Computed values

At the r2SCAN level, Ba₂CuO₃ in Immm (ε_[001] = -1%, uniaxial) shows a mean density of states in a window of roughly ±0.2 eV centred on EF of 0.113 states/eV per atom, a strain energy per atom of 0.669 meV per atom and an applied uniaxial stress (σ > 0 for tension) of -1.300 GPa.

According to r2SCAN, AlAsGa₃N₃ in P3m1 ([11̄00]–[112̄0] shear strain: +1.2%) has a mean density of states in a window of roughly ±0.2 eV centred on EF of 0.107 states/eV per atom, a strain energy per atom of 0.291 meV per atom and a τ of 0.737 GPa.

At the PBEsol level, AlHfN₄W₂ in P3m1 shows a mean density of states in a window of roughly ±0.2 eV centred on EF of 0.512 states/eV per atom.

According to HSE06, Mg4IrCuIn2 in P-6m2 has a mean density of states in a window of roughly ±0.2 eV centred on EF of 0.298 states/eV per atom.

According to HSE06, Al₃Cu₂ in I4/mmm has a mean density of states in a window of roughly ±0.2 eV centred on EF of 0.304 states/eV per atom.

At the HSE06 level, BRh₆Sc₂ in Fm3̄m (constrained to the Ti₂Rh₆B lattice) shows a mean density of states in a window of roughly ±0.2 eV centred on EF of 0.425 states/eV per atom.

According to HSE06, GePd₂Sb in Pmc2₁ has a mean density of states in a window of roughly ±0.2 eV centred on EF of 0.353 states/eV per atom.

At the PBEsol level, VCu in Pm-3m shows a mean density of states in a window of roughly ±0.2 eV centred on EF of 1.071 states/eV per atom and a mean magnitude of the group velocity on the Fermi surface of 2.123 10⁵ m/s.